| Compound | Symmetry | System | Method | Remark | Result |
|---|---|---|---|---|---|
| monoclinic AlSiTe3 | C2/m | ε_biax = +1% in the (001) plane | r²SCAN+rVV10 | - | lowest zone-center optical phonon frequency (negative if imaginary) 66.49 1/cm |
| monoclinic ordered In1.5Al0.5S3 | Cm | at a pressure of 2 GPa | HSE06+D3 | - | lowest zone-center optical phonon frequency (negative if imaginary) -46.07 1/cm |
| Ca4Zn | I4/mmm | - | DFT-r2SCAN | - | lowest zone-center optical phonon frequency (negative if imaginary) 67.20 1/cm |
| trigonal ZrSi2O6 | P-31m | - | DFT-PBEsol | - | lowest zone-center optical phonon frequency (negative if imaginary) 204.9 1/cm; one-third of the trace of the high-frequency dielectric tensor 4.230; lattice thermal conductivity (κ_xx + κ_yy + κ_zz)/3 at 300 K 19.14 W/(m·K); κ_ph(300 K) perpendicular to the c axis 20.64 W/(m·K); lattice thermal conductivity κ_L along c at 300 K 16.15 W/(m·K); directionally averaged lattice thermal conductivity at 300 K without isotope scattering 19.57 W/(m·K) |
| rhombohedral ordered Ga0.75Al0.25As0.5Sb0.5 | R3m | +1% [1-100] uniaxial strain | GAM | - | lowest zone-center optical phonon frequency (negative if imaginary) 42.51 1/cm |
| monoclinic Cu2HgGeS2Te2 | C2 | ε_biax = +2% in the (010) plane | PET-OMat-S (machine-learned potential) | - | lowest zone-center optical phonon frequency (negative if imaginary) 37.94 1/cm |
| trigonal InGa5Sb6 | P3m1 | - | DFT-r2SCAN | - | lowest zone-center optical phonon frequency (negative if imaginary) 27.62 1/cm; lattice thermal conductivity (κ_xx + κ_yy + κ_zz)/3 at 300 K 14.72 W/(m·K); κ_ph(300 K) perpendicular to the c axis 16.83 W/(m·K); directionally averaged lattice thermal conductivity at 300 K without isotope scattering 14.95 W/(m·K) |
| tetragonal LaNbGe | P4/nmm | - | DFT-HSE06 | - | lowest zone-center optical phonon frequency (negative if imaginary) 81.51 1/cm |
| monoclinic copper metaborate | C2/c | - | DFT-HSE06 | not the ground state | lowest zone-center optical phonon frequency (negative if imaginary) 139.1 1/cm |
| tetragonal ordered LiMg0.5Hg0.5Sb | P-4m2 | - | PET-OMAD-S (machine-learned potential) | - | lowest zone-center optical phonon frequency (negative if imaginary) 34.99 1/cm |
| rhombohedral potassium peroxydicarbonate | R-3c | - | SevenNet-0 (machine-learned potential) | - | lowest zone-center optical phonon frequency (negative if imaginary) 38.09 1/cm |
| trigonal Ta2CB | P-3m1 | - | DFT-PBEsol | - | lowest zone-center optical phonon frequency (negative if imaginary) 50.26 1/cm; phonon contribution to the basal-plane electrical resistivity at 300 K 73.40 uOhm cm; phonon resistivity ρ_ph parallel to c at T = 300 K 61.69 uOhm cm; electron-phonon interaction constant lambda 1.151; electron MFP at 300 K 2.029 nm |
| monoclinic CdInGaSe2Te2 | C2 | at a pressure of 3 GPa | DFT-r2SCAN | - | lowest zone-center optical phonon frequency (negative if imaginary) 48.85 1/cm; one-third of the trace of the high-frequency dielectric tensor 7.770; long-wavelength refractive index n_∞ averaged over polarisation directions 2.787 |
| rhombohedral PtSSe | R-3m | - | rVV10 | - | lowest zone-center optical phonon frequency (negative if imaginary) 29.48 1/cm |
| cubic FeVF6 | Fm-3m | - | PET-OMat-S (machine-learned potential) | not the ground state | lowest zone-center optical phonon frequency (negative if imaginary) -57.84 1/cm |
| orthorhombic sulphur dioxide | P212121 | - | rVV10 | - | lowest zone-center optical phonon frequency (negative if imaginary) 58.85 1/cm |